First-principles data

r²SCAN+rVV10 run on otherwise H-covered diamond(111), reaction H(g) + CH3* → CH4(g) (abstraction by a radical) at a surface C atom, a neighbouring C bears H, 0.88 nm² cell finished: TS distance between the H and C atoms that become bonded = 1.50 angstrom, TS bond length of the C–C bond that is cleaved = 1.92 angstrom, lower bound on the size of the imaginary frequency along the reaction coordinate at the TS = 1248 cm^-1
r²SCAN+rVV10 run on dried amorphous SiO2, with strained, exposed Si and 1.4 free OH per nm², reaction O-H* + AlMe3 → O-AlMe2* + CH4 (first ligand exchange), 1.45 nm² slab cell (remark: one patch of a glass that a learned potential made) finished: TS distance between the H and C atoms that become bonded = 1.57 angstrom, TS distance between the Al and O atoms that become bonded = 1.93 angstrom, R(O-H) in the transition-state geometry, bond broken = 1.12 angstrom, R(Al-C) in the transition-state geometry, bond broken = 2.09 angstrom, lower bound on the size of the imaginary frequency along the reaction coordinate at the TS = 839 cm^-1